With DFT-r2SCAN, we obtain for neutral Mg on the Ag site (8-fold site) in Ag3Au2Mg4 (P-3m1) (36-atom cell) a mean outward shift of the defect site's first shell of neighbours of 0.085 Å and a largest shift of a host atom of 0.104 Å.
Calculations on a neutral vacant H site (12-fold site) in Mg3Ca4H14 (P-62m) (63-atom cell) with DFT-PBEsol yield a mean outward shift of the defect site's first shell of neighbours of -0.003 Å and a largest shift of a host atom of 0.129 Å.
With DFT-r2SCAN, we obtain for a neutral S vacancy (next to 1 Cd and 3 Zn) in Cd2ZnSSe2 (P3m1) (36-atom cell) a mean outward shift of the defect site's first shell of neighbours of 0.114 Å and a largest shift of a host atom of 0.820 Å.
Calculations on a neutral vacant Ru site in Ru3Ta (P63/mmc) (24-atom cell) with DFT-r2SCAN yield a mean outward shift of the defect site's first shell of neighbours of -0.026 Å and a largest shift of a host atom of 0.134 Å.
With DFT-r2SCAN, we obtain for a neutral vacant Cu site in GaCuHf4 (P4/mcc) (24-atom cell) a mean outward shift of the defect site's first shell of neighbours of -0.004 Å and a largest shift of a host atom of 0.080 Å.
With r²SCAN+D3(BJ), we obtain for a neutral vacant S site (site 4 of 4) in Pt2SnZrS8 (P-3m1) (36-atom cell) a mean outward shift of the defect site's first shell of neighbours of -0.013 Å and a largest shift of a host atom of 0.069 Å.
With DFT-r2SCAN, we obtain for neutral Na on the Rb site in NaRbSe (P4/nmm) (24-atom cell) a mean outward shift of the defect site's first shell of neighbours of -0.045 Å and a largest shift of a host atom of 0.134 Å.
Calculations on a neutral vacant Pd site (site 3 of 4) in Pd9Mn2Zr (P4/mmm) (24-atom cell) with DFT-PBEsol yield a mean outward shift of the defect site's first shell of neighbours of -0.038 Å and a largest shift of a host atom of 0.066 Å.
Calculations on a neutral vacant P site (next to 1 Nb, 4 P and 4 Ta) in NbTaSi2P2 (P4mm) (24-atom cell) with DFT-r2SCAN yield a mean outward shift of the defect site's first shell of neighbours of 0.008 Å and a largest shift of a host atom of 0.075 Å.
With DFT-r2SCAN, we obtain for neutral Pd on the Ir site in Pd3Ir (I4/mmm) (32-atom cell) a mean outward shift of the defect site's first shell of neighbours of 0.024 Å and a largest shift of a host atom of 0.026 Å.
Calculations on a neutral vacant Ti site (site 2 of 2) in InZnTi4O2 (P-6m2) (32-atom cell) with DFT-r2SCAN yield a mean outward shift of the defect site's first shell of neighbours of 0.018 Å and a largest shift of a host atom of 0.067 Å.
With DFT-r2SCAN, we obtain for neutral Fe on the Co site (next to 12 Co) in Co7Fe (Fm-3m) (32-atom cell) a mean outward shift of the defect site's first shell of neighbours of 0.017 Å and a largest shift of a host atom of 0.017 Å.
Calculations on neutral vanadium on the Nb site in Ga2V2Nb (P4/mbm) (30-atom cell) with DFT-r2SCAN yield a mean outward shift of the defect site's first shell of neighbours of -0.021 Å and a largest shift of a host atom of 0.049 Å.
Calculations on a neutral vacant Se site (site 7 of 8) in MoNbTi2Se8 (Cm) (24-atom cell) with r²SCAN+rVV10 yield a mean outward shift of the defect site's first shell of neighbours of 0.224 Å and a largest shift of a host atom of 0.544 Å.
With DFT-PBEsol, we obtain for a neutral C vacancy (next to 3 Si and 1 Sn) in SnSi3C2Ge2 (P3m1) (32-atom cell) a mean outward shift of the defect site's first shell of neighbours of -0.061 Å and a largest shift of a host atom of 0.629 Å.
Calculations on neutral Sb on the Sn site in Sn2AuPd3Sb6 (R-3) (24-atom cell) with DFT-r2SCAN yield a mean outward shift of the defect site's first shell of neighbours of -0.011 Å and a largest shift of a host atom of 0.021 Å.
With DFT-r2SCAN, we obtain for a neutral vacant Ce site in Cu2CeSi2 (I4/mmm) (25-atom cell) a mean outward shift of the defect site's first shell of neighbours of -0.015 Å and a largest shift of a host atom of 0.024 Å.
With DFT-r2SCAN, we obtain for a neutral vacant O site in PtIrBaO6 (P312) (27-atom cell) a mean outward shift of the defect site's first shell of neighbours of -0.079 Å and a largest shift of a host atom of 0.363 Å.
With DFT-r2SCAN, we obtain for a neutral vacant Se site in Cd2Mg2S3Se (Cmmm) (32-atom cell) a mean outward shift of the defect site's first shell of neighbours of -0.255 Å and a largest shift of a host atom of 1.163 Å.
With DFT-r2SCAN, we obtain for a neutral vacant Si site (site 2 of 4) in Si2CGe (Pmc21) (32-atom cell) (remark: doubtful: the result may have an error that comes from the set-up or the analysis) a mean outward shift of the defect site's first shell of neighbours of 0.260 Å.
Calculations on neutral Ca on the Y site (site 1 of 2) in Y3Ca2S6 (C2/m) (33-atom cell) with DFT-r2SCAN yield a mean outward shift of the defect site's first shell of neighbours of 0.048 Å and a largest shift of a host atom of 0.060 Å.
Calculations on a neutral vacant N site (site 4 of 5) in W5Ta3C3N5 (Pm) (32-atom cell) with DFT-r2SCAN yield a mean outward shift of the defect site's first shell of neighbours of -0.170 Å and a largest shift of a host atom of 0.606 Å.
With DFT-r2SCAN, we obtain for neutral Zn on the S site in gunningite (H2ZnSO5) (36-atom cell) a mean outward shift of the defect site's first shell of neighbours of 0.383 Å and a largest shift of a host atom of 0.464 Å.
With DFT-r2SCAN, we obtain for neutral In on the Sn site (site 2 of 3) in Sn4Rh3InSr2 (P-4m2) (30-atom cell) a mean outward shift of the defect site's first shell of neighbours of 0.031 Å and a largest shift of a host atom of 0.032 Å.